At the GGA-PBEsol level, CrVB₄ in R3m, no. 160 shows a density of 5.11 g/cm³ and a states at Fermi level of 0.41 per eV per atom.
According to r²SCAN+rVV10, BiIrY in F4̄3m, no. 216 has a density of 11.16 g/cm³, a cohesive energy of 5.53 eV/atom and a states at Fermi level of 0.846 per eV per atom.
As measured, ReO2 (orthorhombic, Pbcn) has a density of 11.4 g/cm³ (high-temperature form). At the r²SCAN level, rhenium dioxide (ReO₂) in P4/mmm, no. 123 shows a density of 11.08 g/cm³, an energy above competing phases of 551 meV/atom and a states at Fermi level of 0.71 per eV per atom.
At the GGA-PBEsol level, Li2SnGeO4 in Cm shows a density of 4.63 g/cm³.
At the r²SCAN level, anti-Ruddlesden–Popper Ba4As2O in I4/mmm shows a density of 5.14 g/cm³, an energy above competing phases of -18 meV/atom and a cohesive energy of 4.16 eV/atom.
At the r²SCAN level, Li₂K₂SiSe₄ in Ibam, no. 72 shows a density of 3.15 g/cm³, an energy above competing phases of -14 meV/atom and a cohesive energy of 3.43 eV/atom.
According to r²SCAN, GaCuTi in P6₃/mmc, no. 194 has a density of 6.99 g/cm³, an energy above competing phases of -27 meV/atom, a cohesive energy of 4.19 eV/atom and a states at Fermi level of 0.61 per eV per atom.
According to GGA-PBEsol, PbTlAu₂ in P6̄m2, no. 187 has a density of 13.76 g/cm³ and a states at Fermi level of 0.39 per eV per atom.